- amorphous InGaZnO$_4$ cooled from the melt at 270 K/ps, O atom (bonded to 1 In, 1 Ga and 1 Zn; 3.84 Å from the defect) at an O vacancy holding one H (charge +1; as H on metal; the missing O was bonded to 2 In and 2 Zn; nearest metals In at 1.9 Å, In at 2.4 Å, Zn at 2.8 Å, Zn at 2.8 Å and Zn at 3.0 Å): r2SCAN (remark: such values missed their lab check; a learned potential made the glass) ¹⁷O QCC (C_Q) 4.47 MHz, quadrupolar asymmetry parameter η$_Q$ 0.60